Within DD-PBE0, Cs2ThCl4IBr [Cm] is found to have a computed Eg of 6.9 eV. Y2AgAu [Fm-3m] was studied in PET-OMAD-S (machine-learned potential), where its atomic volume equals 23 Å^3/atom. BaSr3O4 [Pm-3m] (biaxial ε∥ = -1%, (001) plane) was studied in HSE06, where its computed direct band gap equals 3.812 eV, its total energy per atom referenced to zero strain equals 2.092 meV/atom and its average in-plane normal stress (+ tensile, − compressive) equals -1.888 GPa. Ca2Si3GeO10 [P-1] was studied in PBEsol, where its ΔEf equals -2.8 eV atom⁻¹. Within PBEsol, MnFeB2 [Amm2] (biaxial ε∥ = +4.5%, (001) plane) is found to have an atomic volume of 8 Å^3/atom. RuIr7 [Fm-3m] was studied in PET-OMat-S (machine-learned potential) (remark: without LO-TO splitting), where its highest Γ-point phonon frequency equals 194 cm-1. Ta2V3Cr [R-3m] (using the Zr2V3Cr cell parameters) was studied in HSE06, where its density of states within about 0.2 eV of the Fermi energy equals 0.440 states/eV per atom. LiAuH2 [R-3m] was studied in mBEEF, where its ΔEf equals -0.3 eV atom⁻¹.